Computed values

[r²SCAN+rVV10] bare cubic TaN(100), distorted, surface Ta atom (bonded to 5 N, and to O of the adsorbate; 0.6 Å below the adsorbate-free surface's top heavy atom; one of 2 alike) beside reacted HCOOH (split into CHO2 (on Ta) and H (on N)), coverage 0.65 per nm² (remark: the thin slab distorts; the surface is metastable, as it has a lower form; other products may be lower): d_min(Ta–N) = 2.21 Å, largest bond length d(Ta–N) = 2.33 Å, d(Ta–O_ads) = 2.15 Å